Task: estimate the DFT (r2SCAN) result for a neutral Co vacancy (V_Co) in rhombohedral Mn2Co2NiRhSn2 [R3m, No. 160] (Co-rich regime).
Answer: defect formation energy 0.15 eV